Al2CoPt (No. 123)
functional: r2SCAN
remark: doubtful: it includes the strain energy of another functional's geometry
formation energy per atom: -0.8 eV/atom